DFT results

At the HSE06 level, a substitutional Sn impurity paired with a substitutional Mg impurity in C [Fd$\bar{3}$m] (lowest-energy configuration for each charge state) shows a (0/-1) charge transition level above the VBM at -1.5% hydrostatic volume change of 4.930 eV, a (0/-1) charge transition level above the VBM at +1.5% hydrostatic volume change of 4.790 eV, a (0/-1) transition level above the valence band maximum under -2% biaxial (001) in-plane strain, for the lowest-energy orientation of 4.772 eV, a (0/-1) transition level above the valence band maximum under +2% biaxial (001) in-plane strain, for the lowest-energy orientation of 4.291 eV, a Fermi level above E$_V$ at which the stable charge state changes between 0 and -1, for the lowest-energy defect orientation at -1% strain under uniaxial stress along [110] of 4.746 eV and a Fermi level above E$_V$ at which the stable charge state changes between 0 and -1, for the lowest-energy defect orientation at +1% strain under uniaxial stress along [110] of 4.580 eV.